Computed values

compound & symmetry & theory & result \\
\hline
PbFCl-type GdOCl & - & r2SCAN & Gd-projected mean phonon frequency 131 cm-1; O-projected mean phonon frequency 426 cm-1; Cl-projected mean phonon frequency 164 cm-1 \\
BaZn(CN$_{2}$)$_{2}$ & Pbca, orthorhombic & r2SCAN & Ba-projected mean phonon frequency 93 cm-1; Zn-projected mean phonon frequency 175 cm-1; C-projected mean phonon frequency 857 cm-1; N-projected mean phonon frequency 568 cm-1 \\
Cs$_{5}$TlCl$_{6}$ & C2/m, monoclinic & r2SCAN+rVV10 & Cs-projected mean phonon frequency 56 cm-1; Tl-projected mean phonon frequency 38 cm-1; Cl-projected mean phonon frequency 108 cm-1 \\
YTiSbO$_{6}$ & P$\bar{3}$1c, trigonal & r2SCAN & Y-projected mean phonon frequency 163 cm-1; Ti-projected mean phonon frequency 308 cm-1; Sb-projected mean phonon frequency 235 cm-1; O-projected mean phonon frequency 451 cm-1 \\